DFT results

- Li6FeO4 [P42/nmc]: r2SCAN+U μ0M 0.47 T
- Ac4O2Se3F2 [P-3m1]: r2SCAN r²SCAN bandgap excluding SOC 2.80 eV